DFT results

When triclinic BaGa₂SiS₆ (#1) is calculated with Boltzmann equation in r2SCAN, the off-diagonal share of the lattice thermal conductivity at 300 K from r2SCAN Boltzmann transport is 10.01 %, the ratio of κ_L in the most conductive direction to that in the least conductive at 300 K (Boltzmann transport, r²SCAN) is 1.16, the smallest eigenvalue of the κ_L tensor at 300 K (r2SCAN-BTE) is 1.02 W/(m·K), the ⟨Γ/ω⟩ (phonon BTE, r2SCAN, 300 K) is 2.22 %, the average lattice thermal conductivity at 300 K from the Boltzmann transport equation with r2SCAN is 1.08 W/(m·K) and the r²SCAN κ_l,avg at T = 300 K and grain size d = 20 nm is 0.622 W/(m·K).

We ran rev-vdW-DF2 on SrCu4As2 (R-3m) and found that its ρ_calc is 6.88 g/cm^3, its E_hull (compound itself excluded from the hull) is 40 meV/atom and its electronic density of states at the Fermi level N(E_F) is 0.21 per eV per atom.